Calculated properties

Re + Tl system (two neutral atoms in free space), collision: head-on, energy: CM frame, electronic state: lowest found
functional: scalar-relativistic CCSD(T)
remark: not checked against measurements
apsis of the collision at 300 eV: 1.034 Å

system of two uncharged Lu atoms in free space, collision: head-on, energy: CM frame, electronic state: lowest found
functional: scalar-relativistic PBE0
remark: not checked against measurements
apsis of the collision at 1 eV: 2.222 Å
apsis of the collision at 3 eV: 2.027 Å
apsis of the collision at 10 eV: 1.740 Å
apsis of the collision at 30 eV: 1.470 Å
apsis of the collision at 100 eV: 1.195 Å
apsis of the collision at 300 eV: 0.967 Å